Computed values

Task: estimate the r2SCAN+rVV10 result for acetic acid adsorbed on bare Si(111), with adatoms and rest atoms (2×2) (molecular adsorbate, areal density 0.65 nm⁻²) (remark: at best metastable, as a reacted form is lower in r2SCAN+rVV10; a bond of the surface opens).
Answer: closest bonding distance of adsorbate C to surface Si 1.97 Å, closest bonding distance of adsorbate O to surface Si 1.66 Å, maximum adsorption-induced C–O bond length change 0.230 Å, largest change in C–C bond distance upon adsorption 0.017 Å and maximum adsorption-induced C–H bond length change 0.006 Å

Q: What does PBEsol on HSE06 geometries give for B on Si's site next to interstitial F in 4H-SiC [P63mc] (4H polytype, charge -1, spin 1/2, on the quasi-cubic site of Si, about C1 symmetry, nucleus: F with 1 B at 1.39 Å, part of the defect, 1.9 Å from the atom with the most spin) (remark: this charge is never the stable one; in a test radical the isotropic part was over 25% off the all-electron value)?
A: The isotropic ¹⁹F hyperfine coupling constant is 1102 MHz and the axial component b of the fluorine-19 hyperfine interaction (A∥ = a<sub>iso</sub> + 2b) is 126 MHz.

Q: What does PBEsol at r2SCAN's lattice give for Mg on B's site next to Si on B's site in BN [F-43m] (charge 0, C1 but nearly Cs symmetry, atom: the defect's Si, with 4 N as neighbours)?
A: The largest wavenumber from the one-atom partial Hessian (rest of the lattice frozen) is 717 1/cm.

Task: estimate the r2SCAN+rVV10 result for the etch step (*N)SiF3 + HF(g) + HF(g) → *NH + HF(g) + SiF4(g) (HF breaking the last Si-N back bond, with a second HF as the proton's relay; once the site has reacted with 2 HF) on β-Si<sub>3</sub>N<sub>4</sub>(0001) with a mixed termination of 6.0 NH and 6.0 F per nm² (A<sub>cell</sub> = 1.50 nm²) (remark: not checked against measurements).
Answer: pre-reaction coadsorption energy of the two molecules (negative values indicate binding) -0.93 eV, ΔE (separated reactants → separated products) -0.77 eV, reaction energy from separated reactants to adsorbed products -1.46 eV and energy change on desorption of both gaseous product molecules 0.69 eV

Q: What does GGA-PBEsol give for Ca-site co-substituted CaTiO<sub>3</sub> perovskite (1 La + 1 Li, 8-f.u. cell) (Pm-symmetry configuration, lowest in energy of those found, stress σ = 0) (remark: not checked against measurements)?
A: The softest optical mode frequency at Γ (40 atoms per cell, LO-TO splitting not included) is 88 1/cm and the highest optical phonon frequency at q = 0 (40-atom cell, no non-analytical correction) is 802 1/cm.

Task: estimate the r2SCAN+rVV10 result for a surface Zn atom (bonded to 4 O; 1.1 Å below the adsorbate-free surface's top heavy atom) beside the adsorbed product of the step OH* + tBuOH → OtBu* + H2O on hydroxylated wurtzite ZnO(0001), with 5.6 bridging OH per nm² (coverage 0.92 per nm²) (remark: the slab has an unscreened polarization field; the product may have lower forms).
Answer: shortest Zn–O bond length 1.97 Å and longest Zn-O bond distance 2.19 Å

Task: estimate the DD-PBE0 on HSE06 geometries result for Be on Ga's site next to a vacancy of Ga in wurtzite GaN [P63mc] (charge -2, spin 1, about C1 symmetry, nucleus: Ga with 4 N at 1.92 to 1.97 Å, 1.92 Å from the atom with the most spin) (remark: the sign means little, as η is near 1).
Answer: C<sub>Q</sub>(⁶⁹Ga) -13.9 MHz

Task: estimate the r2SCAN ΔSCF result for a silver-on-cadmium substitution (AgCd) in CdTe (charge -1, atom: Te with 1 Ag at 2.79 Å and 3 Cd at 2.80 Å, 2.8 Å from the defect) (remark: such values missed their lab check, which had only other elements).
Answer: Te 3d core-level shift relative to the perfect crystal -0.49 eV, Te 3d BE shift due to initial-state effects, relative to the perfect lattice -0.49 eV and final-state contribution to the Te 3d core-level shift relative to the perfect crystal 0.00 eV

Q: What does binary-encounter-Bethe (BEB) theory on G0W0 levels//ωB97X-D3(BJ) give for gaseous AlO(OH) (name: hydroxooxoaluminium) (remark: not checked against measurements)?
A: The Maxwellian EII rate coefficient at kT_e = 2 eV is 2.1e-16 m³/s, the Maxwellian EII rate coefficient at kT_e = 3 eV is 1.6e-15 m³/s, the Maxwellian EII rate coefficient at kT_e = 5 eV is 1e-14 m³/s and the Maxwellian EII rate coefficient at kT_e = 10 eV is 4.9e-14 m³/s.

Task: estimate the r²SCAN result for interstitial Cd in TiTaN2 [I41/amd] (an ordered alloy) (remark: not checked against measurements; it pushes an atom of Ta off its site).
Answer: heat of solution of Cd from bulk cadmium 11.66 eV

Task: estimate the HSE result for V_Si near the interface of HfO<sub>2</sub> over SiO<sub>2</sub> on Si(001) (at a depth of 7.2 Å in the Si from interface 1, between its upper (001) surface and SiO<sub>2</sub>, site bound to 4 Si) (remark: one site in one model; the defect moves or rebonds away from this site; this method missed its lab check).
Answer: isotropic hyperfine coupling constant A<sub>iso</sub> of the 29Si nucleus with the most spin density, charge state -1 -297.8 MHz

Task: estimate the rev-vdW-DF2 result for cyclo-C(CH<sub>2</sub>C)CHCHCHCH adsorbed on Ir(100).
Answer: shortest interfacial C–Ir bond, adsorbate C to surface Ir 1.93 Å and longest C–C bond in the adsorbed species 1.52 Å

Task: estimate the ωB97M-V/C-PCM//B3LYP-D4 result for the aqueous cleavage of the Si-Si bond of SiF3-SiH2F (a cluster model of silicon) by HF (3 further explicit waters, etchant at 1 mol/L, an alternative to the lowest path found, associative path) (remark: this method missed its lab check).
Answer: ΔG‡(25 °C, largest rise from reactants or any earlier minimum) 118.8 kJ mol⁻¹

Task: estimate the PBEsol ΔSCF on r2SCAN+rVV10 geometries result for a surface O atom (bonded to Al, and to Si of the adsorbate; 0.1 Å above the adsorbate-free surface's top heavy atom) beside intact adsorbed SiCl4 on OH-terminated AlN(0001) with H<sub>2</sub>O replacing OH on one in four of the top Al atoms (adsorbate coverage of 1.00 per nm²) (remark: its lab check passed, but had no case like this; the slab has an unscreened polarization field; the surface is metastable, as it has a lower form; partly dissociated, with a bond stretched by over 18%; the slab's own field lowers the top's lines by roughly 0.55 eV against the substrate's; a bond of the surface opens).
Answer: BE(O 1s) relative to E<sub>vac</sub> of the surface prior to adsorption (single-line experimental calibration) 535.94 eV

Q: What does r²SCAN give for 4H-SiC (space group P6₃mc) with 1.56% of the Si atoms replaced by Pb (7.6×10²⁰ cm⁻³) (periodically repeated neutral dopants, h site coordinated by 4 C, r2SCAN lattice constants of the pristine host, site symmetry 3m, no SOC) (remark: not checked against measurements; another form is close in energy, and other methods may prefer it)?
A: The energy of the lowest VBM-derived level in the doped crystal relative to the undoped VBM is -0.359 eV, the spectral weight in the lowest-energy level arising from valence band edge splitting is 8 %, the ΔE on doping of the 2nd-lowest split VBM level is 0.028 eV and the spectral weight (SW) of the second lowest of the levels split from the top of the valence band is 90 %.

Task: estimate the PBEsol at r2SCAN's lattice result for a defect pair of a silver-on-zinc substitution and the hydrogen interstitial (Ag<sub>Zn</sub>–H<sub>i</sub>) in zinc blende ZnS [F-43m] (charge 0, C3v symmetry, local vibrational mode: the 3rd highest of 4, mostly of atoms other than the defect's H, 2-fold degenerate, in a phonon gap) (remark: its lab check passed, but had no case like this).
Answer: harmonic vibrational frequency (64-site supercell, single k-point) 258 1/cm

Q: What does DD-RSH-CAM give for the argon interstitial (Ar<sub>i</sub>) in cubic perovskite SrTiO<sub>3</sub> (remark: the guest may have taken a host atom's site)?
A: The r<sub>min</sub>(Ar–Ti), charge state q = 0 is 2.44 Å.

Task: estimate the ωB97X-D3(BJ) result for the pre-reactive complex for gas-phase ligand exchange between Ga(C<sub>2</sub>H<sub>5</sub>)(CH<sub>3</sub>)<sub>2</sub> and Al(CH<sub>3</sub>)<sub>3</sub> to form Ga(CH<sub>3</sub>)<sub>3</sub> and Al(C<sub>2</sub>H<sub>5</sub>)(CH<sub>3</sub>)<sub>2</sub> (S = 0).
Answer: S − S(separated reactants) at 298 K and 1 bar -208.0 J/(mol K), Ga–Al distance for the extra bond between the two reactants 2.55 Å, Mayer bond order of the additional Ga–Al bond between the two reactants 0.24, C–Al distance for the extra bond between the two reactants 2.13 Å, Mayer bond order of the additional C–Al bond between the two reactants 0.58 and q<sub>Hirshfeld</sub> (first reactant fragment) 0.04 e

Q: What does r2SCAN+rVV10 give for polar orthorhombic (Pca21) Hf0.5Zr0.5O2 with N on 3.12% of the anion sites and compensating vacancies on 1.56% of the O sites ((111) film at +2% biaxial strain, one quasi-random Hf16Zr16O61N2 cell, uniform polarization reversal with oxygen crossing the cation planes, through Pbcm)?
A: The V/N<sub>cation</sub> at the transition state is 33.91 Å³ and the theoretical energy band gap (at the transition state) is 3.1 eV.

Task: estimate the ωB97M-V/SMD//B3LYP-D4 result for intermediate IM2 in the attack of H<sub>3</sub>PO<sub>4</sub> on Si(OH)<sub>2</sub>F-OSiH<sub>3</sub> (a molecular model of SiO<sub>2</sub>) leading to Si–O cleavage in water (1 further explicit water, etchant at 1 mol/L, associative path; at this point: adduct).
Answer: bond order (Wiberg) of the Si–O linkage to the departing fragment 0.33, intrinsic atomic orbital (IAO) charge on the Si center 1.95 e and q<sub>IAO</sub>(leaving O) -0.85 e

Task: estimate the GGA-PBEsol result for Cd-doped wurtzite ZnO with Cd on 8.33% of cation sites ((0001) film, equibiaxial strain +3%, one SQS realization, cell contents Zn<sub>44</sub>Cd<sub>4</sub>O<sub>48</sub>) (remark: not checked against measurements).
Answer: lattice parameter a 3.357 Å and c-axis lattice parameter 5.074 Å

Task: estimate the CCSD(T)//ωB97X-D3(BJ) result for the gas-phase ligand exchange Al(CH3CH(CH3)O)(CH3)2 + GeH4 → AlH(CH3CH(CH3)O)(CH3) + GeH3CH3 (remark: not checked against measurements).
Answer: 298 K reaction enthalpy 14.6 kJ mol⁻¹

Q: What does r2SCAN molecular dynamics give for the recoil ejection of NH4 from the surface of aminated monoclinic HfO2(001), with 3.8 bridging NH2 and 3.8 bridging OH per nm², then modified (added HCl: 5.7 per nm²) (kick along the outward normal to the group NH4 as a whole, which has no covalent bonds to the surface and whose N lies 0.54 Å below the highest atom, 1.06 nm² cell at 0 K, one trajectory after a recoil of 1.122 eV, the departing fragment being the kicked atoms with any ligands that hung on them, less any that have broken away) (remark: may be off, as the trajectory didn't conserve energy well)?
A: The sphere-projected magnetic moment of the leaving fragment at 175.3 fs is 0.00 μB.

Q: What does optB88-vdW//rev-vdW-DF2 give for CH<sub>3</sub>O adsorbed on Ru(0001) precovered with hexafluoroacetylacetonate at 1.3 per nm² (1.59 nm² cell, hfac: hexafluoroacetylacetonate) (remark: the same calculation in rev-vdW-DF2 missed its lab check on clean surfaces)?
A: The formation energy relative to CH<sub>4</sub>(g), H<sub>2</sub>O(g) and H<sub>2</sub>(g) is 0.05 eV.

Q: What does LAK on r2SCAN geometries give for a Zn atom (bonded to 5 O; 3.47 Å from the defect) at an O vacancy holding one H (charge +1; as H on metal; the missing O was bonded to 2 Ga and 1 Zn; nearest metals Zn at 1.9 Å, Ga at 2.0 Å, Ga at 3.1 Å, Zn at 3.3 Å and Zn at 3.5 Å) in amorphous Ga-Zn oxide (Ga:Zn = 1:1) (remark: such values missed their lab check; a learned potential made the glass)?
A: The ⁶⁷Zn NMR quadrupolar coupling parameter C_Q is 13.4 MHz.

Task: estimate the ωB97X-D3(BJ) result for gaseous Co(CF3)(CO)4⁺ (doublet, cation of: tetracarbonyl(trifluoromethyl)cobalt).
Answer: shortest center-to-ligand Co-C distance 1.940 Å, largest Co–C separation between centre and ligand 1.994 Å, smallest angle between two Co–C bonds at the same Co atom 86 deg and largest angle subtended at Co by two C atoms 175 deg

Task: estimate the HSE06 ΔSCF on r2SCAN+rVV10 geometries result for a C atom (bonded to 2 H, O and C; one of 5 alike) of intact adsorbed Ta(OEt)5 on hydroxylated α-Al<sub>2</sub>O<sub>3</sub>(0001) termination with 15.3 μ-OH/nm² (adsorbate coverage of 0.73 per nm²) (remark: not checked against measurements).
Answer: core-level C 1s binding-energy shift (relative to C bonded to 2 H, O and C in gaseous Ta(OEt)5) -0.98 eV

Task: estimate the r²SCAN result for a Ga atom (bonded to 4 O; 2.06 Å from the defect) at an O vacancy (charge 0; the missing O was bonded to 1 In and 2 Ga; nearest metals In at 1.6 Å, Ga at 1.8 Å, Ga at 2.1 Å, In at 2.9 Å and In at 3.6 Å) in non-crystalline In–Ga–Zn oxide with [In]:[Ga]:[Zn] = 2:3:1 (remark: not checked against measurements; a learned potential made the glass; with the core hole its sign may differ).
Answer: initial-state Ga 1s core-level binding energy shift relative to the Ga average in the defect-free film 0.08 eV and initial-state gallium 1s core-electron binding energy minus that of the same atom without the defect 0.22 eV

Q: What does r2SCAN+rVV10 give for a surface O atom (bonded to 2 La, and to Si of the adsorbate; accepting an H bond from O; level with the adsorbate-free surface's top heavy atom) beside the adsorbed product of the step O-H* + SiH3(NiPr2) → O-SiH3* + HNiPr2 on (0001)-oriented hexagonal La<sub>2</sub>O<sub>3</sub> with a hydroxylated surface carrying 10.0 OH sites per nm² (adsorbate coverage of 0.83 per nm²) (remark: one of several forms of this termination; the surface is metastable, as it has a lower form; the product may have lower forms)?
A: The shortest O–La bond length is 2.54 Å, the longest O-La bond distance is 2.55 Å, the O–Si(ads) bond length is 1.60 Å and the r(H···A) as hydrogen-bond acceptor from O–H is 2.25 Å.

Task: estimate the r²SCAN result for vacancy-assisted iridium migration in ZrSi<sub>2</sub> [Cmcm] (replacing Si, paired with a vacancy on the Si sublattice, axis lengths c < a < b, element-rich limits from the pure elements or spontaneous vacancy formation, ignoring other compounds) (remark: this method missed its lab check; diffusion in real samples may be far faster).
Answer: diffusion activation energy at the equilibrium vacancy concentration under Zr-rich conditions 1.75 eV and diffusion activation energy at the equilibrium vacancy concentration under Si-rich conditions 2.54 eV

Q: What does rev-vdW-DF2 on r2SCAN+rVV10 geometries give for one Kr atom in amorphous TiSi<sub>2</sub>O<sub>6</sub> network (at one cell's bottleneck, in a ring of 4 Ti, 4 Si and 8 O atoms, centred 1.81 Å from the nearest atom of the undisturbed glass, closest contact Kr to O 2.78 Å) (remark: not checked against measurements; a learned potential made the glass; bonds of the glass change)?
A: The percolation barrier for permeation through the glass, measured from the free gas is 2.06 eV and the migration barrier from the lowest-energy site to the highest saddle point on the most favorable path through the glass is 2.32 eV.

Q: What does PBE0-D3(BJ)/SMD//B3LYP-D4 give for the aqueous cleavage of the Si-N bond of Si(NH2)2(OH)-NH2 (a cluster model of silicon nitride) by two HF (3 further explicit waters, etchant at 1 mol/L, its parts already together, associative path) (remark: this method missed its lab check)?
A: The free energy of the pre-reaction complex with respect to the isolated reactants at 25 °C is -21.1 kJ mol⁻¹, the G(TS1) − G(separated reactants) for Si–F formation at 25 °C is -0.1 kJ mol⁻¹, the relative Gibbs energy of intermediate 1 (adduct, 25 °C, separated reactants = 0) is -52.6 kJ mol⁻¹, the relative Gibbs energy of TS2 (hydrogen transfer, 25 °C, separated reactants as zero) is -46.2 kJ mol⁻¹, the G<sub>rel</sub> of intermediate 2 (adduct, 25 °C, reference: reactants at infinite separation) is -92.8 kJ mol⁻¹ and the Gibbs free energy of TS3 (Si-N bond cleavage) relative to the separated reactants at 25 °C is -46.3 kJ mol⁻¹.